Simulation summary

formula & case & functional & remark & result \\
\hline
oxygen-vacancy–nitrogen complex near the interface of an amorphous Al$_{2}$O$_{3}$ film on amorphous InGaZn$_{4}$O$_{7}$ & 6.4 Å deep in a-InGaZn$_{4}$O$_{7}$, measured from interface 1 & TASK & one site in one model; the glass itself may hold the carrier; the passivant doesn't stay bonded at the defect; a nearby site is lower; a lower state of another sort isn't counted; includes a wider rearrangement of the stack; the same calculation in HSE06 missed its lab check & (+5/+3) charge transition level above the a-InGaZn$_{4}$O$_{7}$ VBM 0.19 eV; (+5/+2) charge transition level above the a-InGaZn$_{4}$O$_{7}$ VBM 0.35 eV \\
Ga_Hf point defect close to the interface of amorphous HfO$_{2}$ on amorphous InGaZn$_{4}$O$_{7}$ & distance to interface 2 = 1.2 Å, in a-HfO$_{2}$, O coordination number 6 & TASK & one site in one model; a metastable level in HSE06; involves a charge at which the stack's own anions bond to each other; the same calculation in HSE06 missed its lab check & (+1/0) charge transition level above the a-InGaZn$_{4}$O$_{7}$ VBM 0.55 eV \\